Computed values

## amorphous SiO_x network with stoichiometry x = 1.5 (represented by Si₄₄O₆₆), one H2O molecule
transition-state theory on PBE0-D3(BJ) on r²SCAN+rVV10 geometries results
remark: not checked against measurements; the glass is a bond-switching model; may hold only below about 10^2 Pa; uncertain by an order of magnitude or more; a real film may be far more permeable
5-cell median of log₁₀ permeability at 25 °C in the dilute limit, with permeability in mol·m/(m²·s·Pa): -22.6

## Ta₂O₅ in non-crystalline form, one H2O molecule
transition-state theory on r²SCAN+rVV10 results
remark: not checked against measurements; a learned potential made the glass; may hold only below about 10^-4 Pa; for the intact gas, which may also react with the glass; uncertain by an order of magnitude or more; a real film may be far more permeable; in some cells a lower path may be missing, or the top is approximate, as no saddle converged, or the gas reacts beyond the saddle, or one of the path's saddles is unconfirmed, so the barrier may be too low
5-cell median of log₁₀ permeability at 25 °C in the dilute limit, with permeability in mol·m/(m²·s·Pa): -32.8

## Si₂N₂O in non-crystalline form, one H2 molecule, passing through the bottleneck of one cell (ring of 5 Si and 5 N), centred 2.09 Å from the nearest atom of the undeformed glass, tightest contact H to O at 2.21 Å
transition-state theory on r²SCAN+rVV10 results
remark: not checked against measurements; a learned potential made the glass; uncertain by an order of magnitude or more; a real film may be far more permeable
log10(P in mol/m/s/Pa) for the given cell, dilute-gas regime, 25 °C: -35.0
log10(P in mol/m/s/Pa) for the given cell, dilute-gas regime, 200 °C: -27.1
log10(P in mol/m/s/Pa) for the given cell, dilute-gas regime, 400 °C: -23.1
log10(P in mol/m/s/Pa) for the given cell, dilute-gas regime, 900 °C: -19.0

## SiO₂ in non-crystalline form, one H2 molecule, bottleneck geometry for a single cell: centre to nearest atom of the empty glass 2.27 Å, ring composition 7 Si and 7 O, shortest guest–glass separation H···O 2.11 Å
transition-state theory on r²SCAN+rVV10 results
remark: not checked against measurements; a learned potential made the glass; uncertain by an order of magnitude or more
log10(P in mol/m/s/Pa) for the given cell, dilute-gas regime, 25 °C: -19.6
log10(P in mol/m/s/Pa) for the given cell, dilute-gas regime, 200 °C: -17.1
log10(P in mol/m/s/Pa) for the given cell, dilute-gas regime, 400 °C: -15.7
log10(P in mol/m/s/Pa) for the given cell, dilute-gas regime, 900 °C: -14.3